{"compound": "a shorted capacitor of wurtzite Al0.67Sc0.33N (0001) between Pt(111) electrodes", "system": "8 cation planes thick, ordered alloy with zigzag chains of the rarer cation, fcc Pt strained to fit the film, abrupt single-domain model, with 1/3 N added for each outermost cation at its top interface", "method": "spin-polarized r²SCAN+rVV10 on geometries relaxed without spin", "remark": "not checked against measurements", "net energy change on reversing the polarization from down to up [J/m²]": -0.37}
{"compound": "short-circuited Pt/PbTiO₃/Pt heterostructure (tetragonal P4mm film, all layers (001)-oriented)", "system": "17 cation planes thick, ending in PbO, fcc Pt strained to fit the film, abrupt single-domain model, with La in place of all the outermost cations at its top interface", "method": "LDA on r²SCAN+rVV10 geometries", "remark": "not checked against measurements", "net energy change on reversing the polarization from down to up [J/m²]": 0.43}
{"compound": "(001)-oriented SrRuO₃/P4mm-PbTiO₃/SrRuO₃ heterostructure with RuO₂-terminated electrodes under short-circuit boundary conditions", "system": "17 cation planes thick, ending in PbO, cubic perovskite SrRuO3 strained to fit the film, abrupt single-domain model, with Sr in place of all the outermost cations at its top interface", "method": "RPBE on r²SCAN+rVV10 geometries", "remark": "not checked against measurements", "net energy change on reversing the polarization from down to up [J/m²]": -0.01}
{"compound": "zero-bias MIM junction of FE Hf₀.₅Zr₀.₅O₂(001) (Pca2_1) with Mo(110) on both sides", "system": "8 cation planes thick, ordered alloy, bcc Mo strained to fit the film, abrupt single-domain model, polarization counted from cubic fluorite, with 1/6 O removed for each outermost cation at its top interface", "method": "PBEsol with a finer k-mesh on r²SCAN+rVV10 geometries", "remark": "not checked against measurements", "net energy change on reversing the polarization from down to up [J/m²]": -0.04}
{"compound": "zero-bias MIM junction of FE Hf₀.₅Zr₀.₅O₂(001) (Pca2_1) with W(110) on both sides", "system": "8 cation planes thick, ordered alloy, bcc W strained to fit the film, abrupt single-domain model, polarization counted from cubic fluorite, with Ti in place of all the outermost cations at its top interface", "method": "PBEsol with a finer k-mesh on r²SCAN+rVV10 geometries", "remark": "not checked against measurements", "net energy change on reversing the polarization from down to up [J/m²]": -0.54}
{"compound": "short-circuited Ir/BaTiO₃/Ir heterostructure (tetragonal P4mm film, all layers (001)-oriented)", "system": "16 cation planes thick, ending in TiO2 below and BaO above, fcc Ir strained to fit the film, abrupt single-domain model", "method": "PBEsol on r²SCAN+rVV10 geometries", "remark": "not checked against measurements", "net energy change on reversing the polarization from down to up [J/m²]": -0.55}
{"compound": "short-circuited capacitor of tetragonal P4mm BaTiO₃(001) with Ir-terminated IrAl(001) electrodes", "system": "16 cation planes thick, ending in TiO2 below and BaO above, CsCl-type IrAl strained to fit the film, abrupt single-domain model", "method": "PBEsol on r²SCAN+rVV10 geometries", "remark": "not checked against measurements; the electrode is strained by up to 6.2%", "net energy change on reversing the polarization from down to up [J/m²]": -0.38}
{"compound": "short-circuited V/PbTiO₃/V heterostructure (tetragonal P4mm film, all layers (001)-oriented)", "system": "16 cation planes thick, ending in TiO2 below and PbO above, bcc V strained to fit the film, abrupt single-domain model", "method": "PBEsol with a finer k-mesh on r²SCAN+rVV10 geometries", "remark": "not checked against measurements; the electrode is strained by up to 7.9%", "net energy change on reversing the polarization from down to up [J/m²]": 0.05}
{"compound": "capacitor at V = 0 (film: wurtzite Al₀.₆₇Sc₀.₃₃N (0001), both electrodes: TiN (111) with Ti termination)", "system": "8 cation planes thick, ordered alloy with zigzag chains of the rarer cation, rock-salt TiN strained to fit the film, abrupt single-domain model, with 1 N added for each outermost cation at its top interface", "method": "PBEsol with a finer k-mesh on r²SCAN+rVV10 geometries", "remark": "not checked against measurements; the electrode is strained by up to 5.6%; an electrode reconstructed", "net energy change on reversing the polarization from down to up [J/m²]": -3.17}
{"compound": "short-circuited capacitor of tetragonal P4mm BaTiO₃(001) with Co-terminated CoAl(001) electrodes", "system": "16 cation planes thick, ending in TiO2 below and BaO above, CsCl-type CoAl strained to fit the film, abrupt single-domain model", "method": "LDA on r²SCAN+rVV10 geometries", "remark": "not checked against measurements", "net energy change on reversing the polarization from down to up [J/m²]": 0.06}
{"compound": "ferroelectric o-phase (Pca21) Hf₀.₅Zr₀.₅O₂ (001) layer between two grounded Ti-terminated TiN (111) contacts", "system": "8 cation planes thick, ordered alloy, rock-salt TiN strained to fit the film, abrupt single-domain model, polarization counted from cubic fluorite, with 1/2 N added for each outermost cation at its top interface", "method": "PBEsol on r²SCAN+rVV10 geometries", "remark": "not checked against measurements", "net energy change on reversing the polarization from down to up [J/m²]": 0.00}
{"compound": "short-circuited Al/KNbO₃/Al heterostructure (tetragonal P4mm film, all layers (001)-oriented)", "system": "16 cation planes thick, ending in NbO2 below and KO above, fcc Al strained to fit the film, abrupt single-domain model", "method": "RPBE on r²SCAN+rVV10 geometries", "remark": "not checked against measurements; an electrode reconstructed", "net energy change on reversing the polarization from down to up [J/m²]": -0.12}
{"compound": "FE BaTiO₃ (tetragonal, P4mm, (001) orientation) contacted on both sides by TiC(001) electrodes shorted together", "system": "16 cation planes thick, ending in TiO2 below and BaO above, rock-salt TiC strained to fit the film, abrupt single-domain model", "method": "LDA on r²SCAN+rVV10 geometries", "remark": "not checked against measurements; the electrode is strained by up to 8.2%", "net energy change on reversing the polarization from down to up [J/m²]": 0.27}
{"compound": "short-circuited capacitor of tetragonal P4mm BaTiO₃(001) with Ru-terminated RuAl(001) electrodes", "system": "16 cation planes thick, ending in TiO2 below and BaO above, CsCl-type RuAl strained to fit the film, abrupt single-domain model", "method": "PBEsol with a finer k-mesh on r²SCAN+rVV10 geometries", "remark": "not checked against measurements; the electrode is strained by up to 5.9%", "net energy change on reversing the polarization from down to up [J/m²]": 0.19}